DFT results

FeZrSbO6 (P42nm)
functional: G₀W₀@r2SCAN
minimum spin-conserving direct band gap (r2SCAN+G0W0): 3.68 eV
energy separation between spin-up and spin-down conduction band edges from one-shot GW on r2SCAN: 0.00 eV
fundamental gap from single-shot GW on top of r²SCAN: 3.67 eV
valence band edge spin splitting (G0W0 on r2SCAN): 0.00 eV

CuAs2O6 (C2/m)
functional: G₀W₀@r2SCAN
minimum spin-conserving direct band gap (r2SCAN+G0W0): 2.54 eV
energy separation between spin-up and spin-down conduction band edges from one-shot GW on r2SCAN: 0.00 eV
fundamental gap from single-shot GW on top of r²SCAN: 2.53 eV
valence band edge spin splitting (G0W0 on r2SCAN): 0.00 eV